ZnSiO3 [R32], +2% biaxial strain in the (0001) plane
functional: PBE
strain energy: 10.37 meV/atom
avg. in-plane stress (+ = tension): 9.147 GPa

wurtzite ZnS, ε_biax = +1% in the (10-10) plane
functional: PET-OMat-S (machine-learned potential)
strain energy: 1.631 meV/atom
avg. in-plane stress (+ = tension): 1.295 GPa

TiSiC₂ [P3m1], ε_biax = +2.4% in the (0001) plane
functional: PET-OMAD-S (machine-learned potential)
strain energy: 11.10 meV/atom
avg. in-plane stress (+ = tension): 5.944 GPa

HfPtS₄ [P2/m], under uniaxial strain of +3% in the [100] direction, other dimensions fixed
functional: PET-MAD-S 1.6+D3(BJ) (machine-learned potential)
strain energy: 1.820 meV/atom
stress along the uniaxial loading direction (positive for tension): 0.840 GPa

SnWO₅ [Pm], ε_biax = +1.6% in the (001) plane
functional: SevenNet-l3i5 (machine-learned potential)
strain energy: 7.249 meV/atom
avg. in-plane stress (+ = tension): 5.011 GPa

GeSi3O8 [C2], +1.6% biaxial strain in the (001) plane
functional: rigid-ion Morse (force field)
strain energy: 0.804 meV/atom
avg. in-plane stress (+ = tension): 0.497 GPa

Pt2GeSi [Pmn21], +3.6% shear strain between [001] and [100]
functional: PET-OMAD-S (machine-learned potential)
strain energy: 5.399 meV/atom
shearing stress (τ): 3.120 GPa

In₂Ga₂P₃As [R3m], under uniaxial strain of +1.5% in the [0001] direction
functional: MACE-MPA-0 (machine-learned potential)
strain energy: 1.711 meV/atom
stress along the uniaxial loading direction (positive for tension): 1.512 GPa

Li₈PbO₆ [R-3], under uniaxial strain of +0.8% in the [0001] direction
functional: PBEsol
strain energy: 0.172 meV/atom
stress along the uniaxial loading direction (positive for tension): 1.119 GPa

Ga₃AlO₆ [Cm], ε_biax = -1% in the (001) plane
functional: SevenNet-l3i5 (machine-learned potential)
strain energy: 2.141 meV/atom
avg. in-plane stress (+ = tension): -3.246 GPa

Sn₂GeSi [Pmm2], under uniaxial strain of -0.75% in the [100] direction
functional: GFN1-xTB (tight binding)
strain energy: 0.374 meV/atom
stress along the uniaxial loading direction (positive for tension): -0.429 GPa

PtNiSi2 [Pmn21], -2.4% biaxial strain in the (010) plane
functional: PET-OMAD-S (machine-learned potential)
strain energy: 10.09 meV/atom
avg. in-plane stress (+ = tension): -5.235 GPa

Pt₂Ni₂GeSi₃ [Pm], under uniaxial strain of +1% in the [010] direction
functional: PET-OMat-S (machine-learned potential)
strain energy: 0.251 meV/atom
stress along the uniaxial loading direction (positive for tension): 0.693 GPa

LaIn2Sn [P4/mmm], +1% biaxial strain in the (110) plane
functional: MACE-MPA-0 (machine-learned potential)
strain energy: 1.582 meV/atom
avg. in-plane stress (+ = tension): 0.908 GPa

CdHgZn₂Se₄ [P3m1], +3% biaxial (0001) strain at constant perpendicular cell length
functional: PET-OMAD-S (machine-learned potential)
strain energy: 16.17 meV/atom
avg. in-plane stress (+ = tension): 3.187 GPa

TlBiSe₂ [R-3m], +2.4% biaxial (0001) strain at constant perpendicular cell length
functional: PET-OMAD-S (machine-learned potential)
strain energy: 8.711 meV/atom
avg. in-plane stress (+ = tension): 1.919 GPa

Ba₂PbTiO₆ [Pmm2], under uniaxial strain of -1.2% in the [100] direction
functional: r2SCAN
strain energy: 1.563 meV/atom
stress along the uniaxial loading direction (positive for tension): -2.692 GPa

Ti₃P₂S₃ [P-62m], ε_biax = -0.5% in the (0001) plane
functional: PET-MAD-S 1.6 (machine-learned potential)
strain energy: 0.957 meV/atom
avg. in-plane stress (+ = tension): -1.812 GPa

InGa₃O₆ [R3], under uniaxial strain of +1.5% in the [0001] direction
functional: PBEsol
strain energy: 1.451 meV/atom
stress along the uniaxial loading direction (positive for tension): 3.523 GPa

GaAlTe2, sheet, -1.6% biaxial strain in its plane
functional: MACE-MPA-0 (machine-learned potential)
strain energy: 4.194 meV/atom
average in-plane stress σ2D (+ tensile, − compressive): -1.161 N/m

rhombohedral double perovskite Ba₂BiTaO₆, ε_biax = +0.8% in the (10-10) plane
functional: PBE
remark: doubtful: the cells may differ in a second way, such as a distortion that only some of them made, so their differences needn't come from the stated change
strain energy: 0.146 meV/atom
avg. in-plane stress (+ = tension): 0.772 GPa

HfSiC₂ [P3m1], ε_biax = +3% in the (0001) plane
functional: PET-MAD-S 1.6 (machine-learned potential)
strain energy: 25.79 meV/atom
avg. in-plane stress (+ = tension): 9.820 GPa

zinc-blende InAs [F-43m], -3% biaxial strain in the (001) plane
functional: HSE06
remark: doubtful: it includes the strain energy of another functional's geometry
strain energy: 16.70 meV/atom

trigonal Te, ε_biax = +1.5% in the (0001) plane
functional: LDA
strain energy: 2.033 meV/atom
avg. in-plane stress (+ = tension): 0.695 GPa